{"formula": "dissociative attachment of a free electron to AsFBr2 (gas phase, products AsFBr⁻ and Br)", "xc": "CCSD(T)//ωB97X-D3(BJ)", "remark": "not checked against measurements; a ground state's spin is unsure", "thermochemical threshold energy at 0 K [eV]": 1.06}
{"formula": "the gas-phase ion-pair formation e⁻ + SnH2Cl → SnHCl⁺ (rearranged) + H⁻ + e⁻", "xc": "CCSD(T)//ωB97X-D3(BJ)", "remark": "not checked against measurements", "thermochemical threshold energy at 0 K [eV]": 9.39}
{"formula": "the gas-phase dissociative electron attachment e⁻ + HfCl2(OH) → HfCl2⁻ + OH", "xc": "ωB97M-V//ωB97X-D3(BJ)", "remark": "not checked against measurements", "thermochemical threshold energy at 0 K [eV]": 4.29}
{"formula": "gas-phase dissociative ionization e⁻ + NEtMe2 → CH2NMe2 + CH3⁺ + 2 e⁻", "case": "parent molecule: ethyldimethylamine", "xc": "B2GP-PLYP-D3(BJ)//ωB97X-D3(BJ)", "remark": "this method's mean absolute error is over its lab check's limit", "thermochemical threshold energy at 0 K [eV]": 13.07}
{"formula": "the gas-phase dissociative ionization e⁻ + C2F3 → C2F2 + F⁺ + 2 e⁻", "case": "parent molecule: trifluorovinyl radical", "xc": "r2SCAN-D4//ωB97X-D3(BJ)", "remark": "not checked against measurements", "thermochemical threshold energy at 0 K [eV]": 21.09}
{"formula": "gas-phase electron-impact dissociative ionization e + Sn(NH2)4 → Sn(NH2)3⁺ + NH2 + 2e", "xc": "ωB97M-V//ωB97X-D3(BJ)", "remark": "not checked against measurements; a structure keeps a stray imaginary mode", "thermochemical threshold energy at 0 K [eV]": 9.70}
{"formula": "gas-phase electron-impact dissociative ionization e + GaH2(OH2) → GaH2⁺ + H2O + 2e", "xc": "r2SCAN-D4//ωB97X-D3(BJ)", "remark": "not checked against measurements", "thermochemical threshold energy at 0 K [eV]": 7.59}
{"formula": "gas-phase dissociative ionization e⁻ + SiH2(tBu) → SiH2 + tBu⁺ + 2 e⁻", "xc": "CCSD(T)//ωB97X-D3(BJ)", "remark": "not checked against measurements", "thermochemical threshold energy at 0 K [eV]": 9.17}